| Compound | Symmetry | Case | Method | Remark | Substitution energy E_sub [eV] |
|---|---|---|---|---|---|
| rutile-type IrO₂ | - | Er on the Ir site, 1 in 8 | DFT (PBEsol) | - | -5.2 |
| Hf6C5 | R-3m | Ti substituting for Hf (site 2 of 3), 1 in 18 | hybrid DFT (HSE06) | doubtful: it includes the strain energy of another functional's geometry | 0.0 |